r²SCAN gives SrC8 (Fddd) a nearest-neighbour spacing d(C–C) of 1.43 Å and a Sr–C nearest-neighbor distance of 2.79 Å.